Computed values

beta-Ga2O3 (C2/m), Mg on Ga's site next to interstitial H, charge +1, spin 1/2, on the Ga site with 6 O at a mean 2.00 Å, about C1 symmetry, nucleus: Ga with 6 O at 1.93 to 2.11 Å, 2.11 Å from the atom with the most spin
functional: HSE
⁶⁹Ga quadrupolar coupling constant C_Q: 21.3 MHz
asymmetry parameter of the electric-field-gradient (EFG) tensor: 0.18
atomic spin population (Voronoi partitioning): -0.006 electrons
N_s↑ − N_s↓ in the atom's PAW sphere: -0.002 electrons
local p-channel spin population (PAW-sphere projection): -0.005 electrons
atomic d spin population ρ_d (PAW sphere): -0.001 electrons

wurtzite GaN (P63mc), Al on Ga's site next to interstitial N, charge +1, spin 1, about Cs symmetry, nucleus: Ga with 4 N at 1.92 to 1.95 Å, 5.44 Å from the atom with the most spin, mean of 2 alike
functional: HSE
⁶⁹Ga quadrupolar coupling constant C_Q: -6.75 MHz
asymmetry parameter of the electric-field-gradient (EFG) tensor: 0.34
atomic spin population (Voronoi partitioning): 0.003 electrons
N_s↑ − N_s↓ in the atom's PAW sphere: 0.001 electrons
local p-channel spin population (PAW-sphere projection): 0.002 electrons
atomic d spin population ρ_d (PAW sphere): 0.001 electrons

InGaZnO4 (P2/m), Al on Zn's site next to interstitial O, Ga and Zn ordered in rows, charge 0, spin 1/2, about C1 symmetry, nucleus: Ga with 4 O at 1.82 to 1.91 Å, 3.43 Å from the atom with the most spin
functional: r2SCAN on HSE06 geometries
remark: this charge is never the stable one
⁶⁹Ga quadrupolar coupling constant C_Q: -30.6 MHz
atomic spin population (Voronoi partitioning): -0.001 electrons